Crystal  Symmetry  System  Theory  Remark  Calculated energy gap [eV]  experimental value
RaAgSF  P4/nmm  +3% uniaxial strain along [001]  HSEsol  -  2.10  -
Ba3BiO  Pm-3m  +1% biaxial strain in the (111) plane  MN12-SX  -  0.00  -
Tl2Cu2ZrSe4  #12  +0.5% (001) biaxial strain  HSE06  -  0.97  -
Ni7Cu2  #189  -  SCAN+rVV10  -  0.00  -
BaLuAgS3  #63  -  HSE06  -  2.54  -
C6H2F4O2  #14  +1% (010) biaxial strain  MS1  -  3.46  -
Au5AgSb  #123  -3% (100) biaxial strain  r2SCAN  -  0.00  -
Zr2MnPt9  P4/mmm  -  HSE06  -  0.00  -
InB2As3  #186  -  LDA  -  0.00  -
MoW6  #12  at a pressure of 6 GPa  optB88-vdW  -  0.00  -
TlC4O2F2  #2  uniaxial strain ε = +0.75% along [010]  HSE06  doubtful: it relaxed to a cell whose proportions differ from the given one's by over 8%  4.46  -
Ne  Im-3m  -  evGW0@r²SCAN  -  20.55  Ne (solid): band gap 21.58 eV (from exciton series limit, J=3/2)